Hf0.5Zr0.5O2:(Sr,W) in the polar Pca2₁ phase, on 3.12% and 3.12% of cation sites respectively, zero pressure, single Hf15Zr15SrWO64 SQS realization, uniform (no nucleation or domain walls) switching through the tetragonal phase
functional: r2SCAN+rVV10
remark: not checked against measurements; probably an upper bound
ΔEsw (switching barrier): 43.2 meV per formula unit

polar orthorhombic Hf0.5Zr0.5O2 (space group 29) with a cation-site Ti fraction of 12.5%, (111) thin film, in-plane biaxial strain 0%, one Hf14Zr14Ti4O64 quasirandom supercell, homogeneous ferroelectric switching with the path passing through the tetragonal polymorph
functional: PBEsol
remark: not checked against measurements; the tetragonal structure is distorted
ΔEsw (switching barrier): 50.7 meV per formula unit
E_reversed − E_initial (dopants fixed in place): 2.8 meV per formula unit
Ps along c (ΔP/2): 54.4 μC cm⁻²

Mg and Hf co-doped wurtzite GaN (16.7% and 16.7% of cation sites, respectively), (0001) film, εxx = εyy = 0%, single SQS cell (Ga32Mg8Hf8N48), lowest unconstrained switching pathway found, 48 f.u. switched
functional: LDA
remark: not checked against measurements
ΔEsw (switching barrier): 89.1 meV per formula unit

ZrO2:(La,Nb) in the polar Pca2₁ phase, on 6.25% and 6.25% of cation sites respectively, (001) film, 0% biaxial strain, Zr28La2Nb2O64 SQS cell, homogeneous polarization switching via Pbcm with O crossing the cation planes
functional: HSE06 on r2SCAN+rVV10 geometries
remark: not checked against measurements
ΔEsw (switching barrier): 154.1 meV per formula unit

In and Gd co-doped wurtzite AlN (16.7% and 16.7% of cation sites, respectively), 0 GPa, one Al32In8Gd8N48 quasirandom supercell, lowest of the unconstrained ferroelectric switching paths found, 48 formula units
functional: r2SCAN+rVV10
remark: not checked against measurements
ΔEsw (switching barrier): 64.9 meV per formula unit

HfO2:(Al,V) in the polar Pca2₁ phase, on 3.12% and 3.12% of cation sites respectively, zero pressure, single Hf30AlVO64 SQS realization, uniform (no nucleation or domain walls) switching through the tetragonal phase
functional: LDA
remark: not checked against measurements; the tetragonal structure is distorted
ΔEsw (switching barrier): 51.2 meV per formula unit
E_reversed − E_initial (dopants fixed in place): 1.4 meV per formula unit
Ps along c (ΔP/2): 53.3 μC cm⁻²

HfO2:Ca (Pca2₁, 6.25% cation-site substitution, 3.12% of O sites vacant for charge balance), (001) film, 0% biaxial strain, Hf30Ca2O62 SQS cell, homogeneous polarization switching via Pbcm with O crossing the cation planes
functional: r2SCAN+rVV10
remark: not checked against measurements
ΔEsw (switching barrier): 156.8 meV per formula unit
E_reversed − E_initial (dopants fixed in place): 0.0 meV per formula unit
Ps along c (ΔP/2): 64.7 μC cm⁻²

Hf0.5Zr0.5O2:Tb (Pca2₁, 6.25% cation-site substitution, 1.56% of O sites vacant for charge balance), mechanically free, single SQS configuration Hf15Zr15Tb2O63, uniform polarization flip, spacer layers turn polar and polar layers turn into spacers
functional: PBEsol
remark: not checked against measurements
ΔEsw (switching barrier): 46.0 meV per formula unit
E_reversed − E_initial (dopants fixed in place): 17.6 meV per formula unit
Ps along c (ΔP/2): 48.9 μC cm⁻²

ZrO2:(Ta,N) in the polar Pca2₁ phase, 6.25% cation-site Ta and 3.12% anion-site N, zero pressure, single Zr30Ta2O62N2 SQS realization, uniform (no nucleation or domain walls) switching through the tetragonal phase
functional: r²SCAN
remark: not checked against measurements
ΔEsw (switching barrier): 41.6 meV per formula unit
E_reversed − E_initial (dopants fixed in place): 1.1 meV per formula unit
Ps along c (ΔP/2): 51.1 μC cm⁻²

HfO2:Er (Pca2₁, 6.25% cation-site substitution, 1.56% of O sites vacant for charge balance), (001) film, εxx = εyy = -2%, single SQS cell (Hf30Er2O63), lowest unconstrained switching pathway found, 32 f.u. switched
functional: LDA
remark: not checked against measurements; the path passes a structure below both polar states
ΔEsw (switching barrier): 31.1 meV per formula unit

O-deficient orthorhombic Pca2_1 ZrO2 with uncompensated vacancies on 1.56% of the O sites, (001) film, +2% biaxial strain, Zr32O63 supercell, uniform switching with O crossing the cation planes via Pbcm
functional: r2SCAN+rVV10
remark: not checked against measurements
ΔEsw (switching barrier): 122.1 meV per formula unit
E_reversed − E_initial (dopants fixed in place): 0.0 meV per formula unit
Ps along c (ΔP/2): 68.4 μC cm⁻²

Hf0.5Zr0.5O2:Sc (Pca2₁, 12.5% cation-site substitution, 3.12% of O sites vacant for charge balance), (001) film, 0% biaxial strain, Hf14Zr14Sc4O62 SQS cell, homogeneous polarization switching via Pbcm with O crossing the cation planes
functional: HSE06 on r2SCAN+rVV10 geometries
remark: not checked against measurements
ΔEsw (switching barrier): 204.9 meV per formula unit